According to DD-PBE0 on HSE06 geometries, the Mg<sub>Hf</sub>-Sn<sub>Hf</sub> associate in monoclinic HfO<sub>2</sub> (charge -1, spin 1/2, about C1 symmetry, nucleus: Sn with 7 O at 2.04 to 2.36 Å, part of the defect, 2.21 Å from the atom with the most spin) (remark: this charge is never the stable one) has an integrated spin magnetization in the atom's Voronoi volume of -0.005 electrons.
According to HSE06 hybrid DFT, the Al<sub>Hf</sub>-W<sub>Hf</sub> associate in ordered Hf<sub>0.5</sub>Zr<sub>0.5</sub>O<sub>2</sub> (Pc) (polar orthorhombic phase, Hf and Zr in alternate (001) planes, charge -2, spin 3/2, about C1 symmetry, nucleus: Zr with 7 O at 2.04 to 2.24 Å, 3.39 Å from the atom with the most spin) has an integrated spin magnetization in the atom's Voronoi volume of 0.008 electrons, a s contribution to the site's PAW-sphere spin magnetisation of 0.004 electrons and a N<sub>d</sub>↑ − N<sub>d</sub>↓ in the atom's PAW sphere of 0.006 electrons.
According to r²SCAN on HSE06 geometries, Mg on Si's site next to P on Si's site in 4H-SiC (P63mc) (4H polytype, charge +1, spin 1, on the quasi-cubic site of Si and the quasi-cubic site of Si, about C1 symmetry, nucleus: C with 3 Si at 1.85 to 1.87 Å and 1 Mg at 2.14 Å, 3.5 Å from the atom with the most spin) has an integrated spin magnetization in the atom's Voronoi volume of 0.434 electrons.
According to DD-PBE0 on HSE06 geometries, Mg on Ti's site next to a vacancy of O in rutile TiO2 (P42/mnm) (charge -1, spin 1/2, about C1 symmetry, nucleus: Ti with 6 O at 1.88 to 2.02 Å, 2.93 Å from the atom with the most spin) has an integrated spin magnetization in the atom's Voronoi volume of 0.081 electrons.
At the PBEsol on HSE06 geometries level, the Pt<sub>Si</sub>-Te<sub>Si</sub> associate in c-Si (charge +1, spin 1/2, about Cs symmetry, nucleus: Si with 4 Si at 2.34 to 2.36 Å, 5.92 Å from the atom with the most spin) shows an integrated spin magnetization in the atom's Voronoi volume of 0.014 electrons.
At the HSE06 hybrid DFT level, the As<sub>Ge</sub>-V<sub>Ge</sub> associate in diamond-cubic Ge (at the measured lattice, charge 0, spin 1/2, about Cs symmetry, nucleus: Ge with 4 Ge at 2.45 to 2.46 Å, 4.18 Å from the atom with the most spin) (remark: probably depends on the cell's size; sensitive to the k-mesh) shows an integrated spin magnetization in the atom's Voronoi volume of 0.033 electrons, a s contribution to the site's PAW-sphere spin magnetisation of 0.002 electrons, a N<sub>p</sub>↑ − N<sub>p</sub>↓ in the atom's PAW sphere of 0.019 electrons and a N<sub>d</sub>↑ − N<sub>d</sub>↓ in the atom's PAW sphere of 0.001 electrons.
At the PBEsol on HSE06 geometries level, the P<sub>Si</sub>-P<sub>Si</sub> associate in zircon-type ZrSiO<sub>4</sub> (charge +1, spin 1/2, about Cs symmetry, nucleus: Zr with 8 O at 2.18 to 2.37 Å, with the most spin) (remark: this charge is never the stable one) shows an integrated spin magnetization in the atom's Voronoi volume of 0.478 electrons.
According to HSE06 hybrid DFT, the Hg<sub>Sn</sub> defect in cassiterite (SnO<sub>2</sub>) (charge 0, spin 1, about D2h symmetry, nucleus: Hg with 6 O at 2.13 to 2.17 Å, part of the defect and with the most spin) has an integrated spin magnetization in the atom's Voronoi volume of 0.440 electrons, a s contribution to the site's PAW-sphere spin magnetisation of -0.045 electrons, a N<sub>p</sub>↑ − N<sub>p</sub>↓ in the atom's PAW sphere of -0.040 electrons and a N<sub>d</sub>↑ − N<sub>d</sub>↓ in the atom's PAW sphere of 0.493 electrons.
At the DD-PBE0 on HSE06 geometries level, the Hg<sub>Al</sub> defect in α-Al<sub>2</sub>O<sub>3</sub> (R-3c) (charge +1, spin 1, about C3 symmetry, nucleus: Hg with 6 O at 2.06 to 2.17 Å, part of the defect and with the most spin) shows an integrated spin magnetization in the atom's Voronoi volume of 0.428 electrons.
At the HSE06 hybrid DFT level, Cl on O's site next to Sc on Zr's site in monoclinic ZrO2 (P21/c) (charge -1, spin 1/2, on the O site with 3 Zr at a mean 2.09 Å, about C1 symmetry, nucleus: Zr with 7 O at 2.05 to 2.30 Å, 3.29 Å from the atom with the most spin) shows an integrated spin magnetization in the atom's Voronoi volume of 0.026 electrons, a s contribution to the site's PAW-sphere spin magnetisation of 0.002 electrons and a N<sub>d</sub>↑ − N<sub>d</sub>↓ in the atom's PAW sphere of 0.017 electrons.
At the r²SCAN on HSE06 geometries level, the Hg<sub>Si</sub> defect in zincblende Si<sub>0.5</sub>Ge<sub>0.5</sub> (F-43m) (an ordered alloy, charge 0, spin 1, about C3v symmetry, nucleus: Si with 4 Ge at 2.39 to 2.41 Å, 2.39 Å from the atom with the most spin, mean of 6 alike) (remark: the ground state is unsure) shows an integrated spin magnetization in the atom's Voronoi volume of 0.033 electrons.
According to HSE06 hybrid DFT, the Y<sub>La</sub>-Zr<sub>La</sub> associate in hexagonal La<sub>2</sub>O<sub>3</sub> (P-3m1) (charge 0, spin 1/2, about Cs symmetry, nucleus: Zr with 5 O at 2.06 to 2.13 Å, part of the defect and with the most spin) (remark: this charge is never the stable one) has an integrated spin magnetization in the atom's Voronoi volume of 0.177 electrons, a s contribution to the site's PAW-sphere spin magnetisation of 0.011 electrons, a N<sub>p</sub>↑ − N<sub>p</sub>↓ in the atom's PAW sphere of 0.003 electrons, a N<sub>d</sub>↑ − N<sub>d</sub>↓ in the atom's PAW sphere of 0.083 electrons and a f-projected spin magnetization within the atom's PAW sphere of 0.001 electrons.
At the DD-PBE0 on HSE06 geometries level, the Li<sub>Ga</sub> defect in beta-Ga<sub>2</sub>O<sub>3</sub> (C2/m) (charge +1, spin 3/2, on the Ga site with 4 O at a mean 1.84 Å, about Cs symmetry, nucleus: Ga with 6 O at 1.93 to 2.06 Å, 4.39 Å from the atom with the most spin, mean of 2 alike) (remark: the ground state is unsure) shows an integrated spin magnetization in the atom's Voronoi volume of -0.006 electrons.
According to DD-PBE0 on HSE06 geometries, the N<sub>O</sub>-V<sub>Y</sub> associate in bixbyite Y<sub>2</sub>O<sub>3</sub> (charge +1, spin 1/2, on the Y site with 6 O at a mean 2.28 Å, about C1 symmetry, nucleus: Y with 6 O at 2.21 to 2.43 Å and 1 N at 2.87 Å, 2.87 Å from the atom with the most spin) has an integrated spin magnetization in the atom's Voronoi volume of 0.006 electrons.
At the DD-PBE0 on HSE06 geometries level, Ca on Ga's site next to Mn on Ga's site in wurtzite GaN (P63mc) (charge 0, spin 3/2, about Cs symmetry, nucleus: Mn with 4 N at 1.77 to 1.93 Å, part of the defect and with the most spin) shows an integrated spin magnetization in the atom's Voronoi volume of 2.920 electrons.
According to PBEsol on HSE06 geometries, the Ti<sub>Hf</sub>-V<sub>O</sub> associate in Hf1 O4 Si1 (I4<sub>1</sub>/amd) (charge -2, spin 1, about Cs symmetry, nucleus: Ti with 6 O at 2.21 to 2.55 Å, part of the defect and with the most spin) has an integrated spin magnetization in the atom's Voronoi volume of 1.502 electrons.